| Formula | Space group | System | Method | Remark | Result |
|---|---|---|---|---|---|
| monoclinic HfO2 | P21/c | In on Hf's site next to Ti on Hf's site | PBE0 | - | trap level Et − Ev (0/−1) 0.98 eV; trap level Et − Ev (−1/−2) 4.43 eV; trap level Et − Ev (−2/−3) 5.89 eV |
| BaAsSe3 | P21/c, no. 14 | I at the Se position, reduced coordinates (0.36, 0.5, 0.27), position 4e | r²SCAN+rVV10 with HSE06 band edges | - | trap level Et − Ev (+1/0) 1.27 eV; trap depth Ec − Et (+1/0) 1.14 eV; trap level Et − Ev (0/−1) 1.40 eV; trap depth Ec − Et (0/−1) 1.02 eV |
| zinc telluride (ZnTe) | P63mc, no. 186 | missing Te atom, 2b position, fractional coordinates 1/3, 2/3, 0.84 | HSE | further charges may be stable | trap level Et − Ev (+2/0) 0.90 eV; trap depth Ec − Et (+2/0) 1.43 eV; trap level Et − Ev (0/−2) 1.65 eV; trap depth Ec − Et (0/−2) 0.68 eV |
| C20H10F2N2O2 | P-1, no. 2 | missing H atom, 2i site at (0.11, 0.28, 0.38) | HSE | further charges may be stable | trap level Et − Ev (0/−1) 2.91 eV; trap depth Ec − Et (0/−1) 0.84 eV |